With WC, we obtain for tetragonal LaAu4 (I4/mmm, #139) a density of states within about 0.2 eV of the Fermi energy of 0.362 states/eV per atom.
With r²SCAN, we obtain for rhombohedral Al7P6As (R3m, #160) a hole effective mass mh* harmonically averaged over directions of 0.426 m_e.
With PET-MAD-S 1.6 (machine-learned potential), we obtain for tetragonal AgBSe2 (I-42d, #122) (remark: doubtful: the cell is unstable against strain in DFT) an elastic stiffness coefficient c11 of 109.1 GPa, an elastic stiffness coefficient c12 of 61.16 GPa, an elastic stiffness coefficient c13 of 61.29 GPa, an elastic stiffness coefficient c33 of 76.53 GPa and an elastic stiffness coefficient c44 of -5.98 GPa.
Calculations on trigonal MgCd3Zn2Se6 (P3m1, #156) (+1.6% biaxial strain parallel to (11-20)) with PBEsol yield an atomic volume of 26.2 A^3/atom.